When Ba on Hf's site next to Zr on Hf's site in monoclinic HfO2 (P21/c) (charge -1, spin 1/2, about C1 symmetry, nucleus: Hf with 7 O at 2.04 to 2.21 Å, 2.16 Å from the atom with the most spin) is calculated with HSE06 (remark: this charge is never the stable one; the isotropic part lacks core polarization), the A_iso(¹⁷⁷Hf) is -9.49 MHz and the ¹⁷⁷Hf anisotropic hyperfine parameter b (A∥ = a + 2b) is -0.50 MHz.
When the reaction O-AlMe(OiPr)* + H2 → O-AlH(OiPr)* + CH4 (co-reactant's ligand exchange; following O-H* + AlMe2(OiPr) → O-AlMe(OiPr)* + CH4; the grafted Al is bonded to one O and one OH of the surface) on (101) surface of α-cristobalite SiO2 with 4.9 Q³ silanols per nm² (1.63 nm² cell) is calculated with r2SCAN+rVV10, the final-state Al–H bond length (new bond) is 1.58 Å.